First-principles data

r2SCAN gives neutral Co on the Mo site in cubic AlCo$_2$Mo (Fm$\bar{3}$m, no. 225) (supercell size: 32 atoms, reference: pure elements) (remark: doubtful: it includes the strain energy of another functional's geometry) a formation energy E$_f$ of -0.13 eV. rev-vdW-DF2 gives a neutral missing Ti atom (site 3 of 3) in trigonal Ti$_3$ZrC$_2$S$_2$ (P3m1, no. 156) (supercell size: 32 atoms, reference: pure elements) (remark: doubtful: it includes the strain energy of another functional's geometry) a formation energy E$_f$ of 5.00 eV. HSE06 gives neutral Pd on the Li site (next to 4 Li and 4 Pd) in cubic PdLi$_2$Sb (F$\bar{4}$3m, no. 216) (supercell size: 32 atoms, reference: pure elements) (remark: doubtful: it includes the strain energy of another functional's geometry) a formation energy E$_f$ of 0.70 eV. HSE06 gives the neutral Sn self-interstitial in tetragonal SnGa$_3$Pt$_4$Sr$_2$ (P$\bar{4}$m2, no. 115) (supercell size: 30 atoms, reference: pure elements) (remark: doubtful: it includes the strain energy of another functional's geometry) a formation energy E$_f$ of 1.76 eV. WC gives neutral H at an interstitial site in orthorhombic ordered In$_{0.2}$Ga$_{0.8}$N (Imm2, no. 44) (supercell size: 30 atoms, reference: pure elements) (remark: doubtful: it includes the strain energy of another functional's geometry) a formation energy E$_f$ of 2.21 eV. SG4 predicts that neutral B at an interstitial site in cubic Ir$_4$Ca$_3$Ge$_4$ (I$\bar{4}$3m, no. 217) (supercell size: 33 atoms, reference: pure elements) (remark: doubtful: it includes the strain energy of another functional's geometry) has a formation energy E$_f$ of 0.82 eV. TM predicts that a neutral N interstitial in BaPd2Bi3 (R-3m) (24-atom cell, from the pure elements) (remark: doubtful: it includes the strain energy of another functional's geometry) has a formation energy E$_f$ of 2.90 eV. PBEsol gives a neutral Zn vacancy (site 1 of 4) in ZrTi3Zn8 (P3m1) (36-atom cell, from the pure elements) a formation energy E$_f$ of 1.80 eV. r2SCAN gives a neutral Se vacancy in a sheet of SnZnSeTe (36-atom cell, from the pure elements) (remark: doubtful) a formation energy E$_f$ of 3.46 eV. SG4 predicts that a neutral missing Si atom in orthorhombic Hf$_4$SiN$_2$ (Cmcm, no. 63) (supercell size: 42 atoms, reference: pure elements) (remark: doubtful: it includes the strain energy of another functional's geometry) has a formation energy E$_f$ of 2.47 eV. PBEsol gives a neutral Sn interstitial in AuCuSn2 (P1) (24-atom cell, from the pure elements) a formation energy E$_f$ of 1.24 eV. PET-OMat-S (machine-learned potential) predicts that a neutral missing Cd atom (site 2 of 2) in tetragonal Zn$_2$Cd$_3$Mg$_3$Se$_8$ (P$\bar{4}$, no. 81) (supercell size: 32 atoms, reference: pure elements) has a formation energy E$_f$ of 3.21 eV. r2SCAN+rVV10 predicts that a neutral missing O atom (4-fold site) in trigonal FeBaS$_2$O$_8$ (P$\bar{3}$, no. 147) (supercell size: 36 atoms, reference: pure elements) (remark: doubtful: it includes the strain energy of another functional's geometry) has a formation energy E$_f$ of 3.00 eV. SOGGA gives a neutral Nb-on-Ta antisite in TaNb4Si3 (C2/c) (32-atom cell, from the pure elements) (remark: doubtful: it includes the strain energy of another functional's geometry) a formation energy E$_f$ of -0.12 eV. OFR2 gives neutral Sc on the Pd site in trigonal PdScP (P31m, no. 157) (supercell size: 27 atoms, reference: pure elements) (remark: doubtful: it includes the strain energy of another functional's geometry) a formation energy E$_f$ of 0.83 eV. HSE06 gives a neutral missing N atom (site 3 of 3) in monoclinic In$_2$Sc$_3$YN$_6$ (C2, no. 5) (supercell size: 36 atoms, reference: pure elements) (remark: doubtful: it includes the strain energy of another functional's geometry) a formation energy E$_f$ of 3.37 eV. HSE06 predicts that a neutral missing Pt atom (next to 3 Mo and 9 Pt) in hexagonal Pt$_5$Mo (P$\bar{6}$2m, no. 189) (platinum-rich, 36 atoms/cell) (remark: doubtful: it includes the strain energy of another functional's geometry) has a formation energy E$_f$ of 1.62 eV. r2SCAN+rVV10+SOC predicts that a neutral missing Ta atom in tetragonal ordered Ta$_{0.125}$Nb$_{0.875}$ (I4/mmm, no. 139) (tantalum-rich, 32 atoms/cell) has a formation energy E$_f$ of 3.09 eV. r2SCAN predicts that a neutral missing Au atom (site 4 of 4) in trigonal Sn$_5$Cu$_2$AgAu$_4$ (P3m1, no. 156) (supercell size: 36 atoms, reference: pure elements) has a formation energy E$_f$ of 0.76 eV. PET-OMAD-S (machine-learned potential) predicts that a neutral W-on-Nb antisite in TiNbWRu (Pmmm) (32-atom cell, from the pure elements) has a formation energy E$_f$ of 0.22 eV. rev-vdW-DF2 predicts that a neutral missing vanadium atom (14-fold site) in trigonal V$_6$Ge$_2$P (P31m, no. 157) (supercell size: 27 atoms, reference: pure elements) (remark: doubtful: it includes the strain energy of another functional's geometry) has a formation energy E$_f$ of 1.12 eV. r2SCAN predicts that neutral N at an interstitial site in orthorhombic In$_2$CuPd$_5$ (Pbam, no. 55) (supercell size: 32 atoms, reference: pure elements) has a formation energy E$_f$ of 2.35 eV. SevenNet-0 (machine-learned potential) predicts that a neutral missing Ir atom in cubic IrTa$_7$ (Pm$\bar{3}$, no. 200) (tantalum-rich, 32 atoms/cell) has a formation energy E$_f$ of 2.87 eV. OFR2 gives a neutral missing O atom (site 2 of 3) in triclinic OsSr$_3$O$_6$ (P$\bar{1}$, no. 2) (supercell size: 30 atoms, reference: pure elements) (remark: doubtful: it includes the strain energy of another functional's geometry) a formation energy E$_f$ of 2.85 eV. PBEsol gives a neutral missing Ca atom in tetragonal Ga$_2$PdPtCa (I$\bar{4}$m2, no. 119) (supercell size: 25 atoms, reference: pure elements) a formation energy E$_f$ of 3.05 eV. r2SCAN predicts that a neutral missing P atom (site 2 of 6) in rhombohedral AlIn$_3$NP$_3$ (R3m, no. 160) (supercell size: 48 atoms, reference: pure elements) has a formation energy E$_f$ of 4.02 eV. PET-OMAD-S (machine-learned potential) gives neutral Li at an interstitial site in triclinic Al$_2$Ga$_3$InAs$_6$ (P1, no. 1) (supercell size: 36 atoms, reference: pure elements) a formation energy E$_f$ of -0.70 eV. MACE-MPA-0 (machine-learned potential) gives neutral Mg on the Cu site in tetragonal CuIrMg$_4$ (P4/mmm, no. 123) (supercell size: 24 atoms, reference: pure elements) a formation energy E$_f$ of 0.71 eV. r2SCAN predicts that a neutral missing Ni atom in tetragonal NiIr$_9$V$_2$ (P4/mmm, no. 123) (supercell size: 48 atoms, reference: pure elements) has a formation energy E$_f$ of 1.73 eV. LDA predicts that a neutral Sr vacancy in SrCaSi (F-43m) (24-atom cell, from the pure elements) (remark: doubtful: it includes the strain energy of another functional's geometry) has a formation energy E$_f$ of 3.09 eV. rev-vdW-DF2 predicts that neutral Se on the S site (next to 6 Cd) in trigonal SnCd$_2$S$_2$Se (P3m1, no. 156) (supercell size: 24 atoms, reference: pure elements) has a formation energy E$_f$ of 0.30 eV. r2SCAN gives neutral Al on the Mg site (14-fold site) in tetragonal AlSc$_4$Mg$_3$ (P4/mmm, no. 123) (supercell size: 32 atoms, reference: pure elements) a formation energy E$_f$ of -0.96 eV.